Simulation summary

Crystal; Symmetry; System; Theory; Remark; Result
Ag2CdBr2I2; P1; -; r2SCAN+SOC; -; formation energy per atom -0.69 eV per atom
CuCAsS; R3m; -; AM05; -; formation energy per atom 0.80 eV per atom
KCuSe; P4/nmm; -; HSE06; -; computed minimum direct energy gap 1.454 eV
ReSTe; F-43m; biaxially strained by +2% in the (111) plane; revM06; doubtful: the step to a band edge, which was taken from another method's bands, may not hold here; computed E_gap 1.53 eV
ordered Fe₃Ga₀.₅In₀.₅; P4/mmm; lattice parameters set to Fe₆GaAl values; SevenNet-0 (machine-learned potential); -; "Hill shear modulus 58.27 GPa; E_VRH 158.0 GPa; C11 214.8 GPa; C12 162.0 GPa; C13 166.1 GPa; C33 227.9 GPa"
ScAsS₂; C2/c; -; r2SCAN+SOC; doubtful: it includes the strain energy of another functional's geometry; formation energy per atom -1.14 eV per atom
K₂CuAuCl₆ (potassium copper gold chloride); I4/mmm; biaxially strained by +1% in the (001) plane; HSE06; -; strain perpendicular to the (001) plane -0.445 %
ordered Ga₀.₆₂₅Al₀.₃₇₅Sb; R3m; -; PBEsol; -; formation energy per atom -0.11 eV per atom
Al-Mo compound AlMo₈; I4/mmm; -; PBEsol; -; "C33 454.8 GPa; C44 104.2 GPa; isotropic Poisson ratio (VRH) 0.307; vL (polycrystal) 6.468 km s⁻¹; transverse elastic wave velocity in the polycrystal 3.415 km s⁻¹; ΘD (elastic) 458.8 K"
HgGaTe₂ (mercury gallium telluride); I4/mcm; -; WC; -; electronic DOS in a window of about ±0.2 eV centered on the Fermi energy 0.534 states/eV per atom
Ca₂NbN₃ (calcium niobium nitride); C2/c; biaxially strained by -3% in the (010) plane; r²SCAN; -; "harmonic average of the effective mass of holes over crystal directions 1.571 mₑ; energy relative to the unstrained structure 15.57 meV/atom; ⟨σ∥⟩ (tension positive) -5.074 GPa"
ordered CBr₀.₅Cl₀.₅; C2/c; -; HSE06+D3(BJ); -; computed minimum direct energy gap 3.938 eV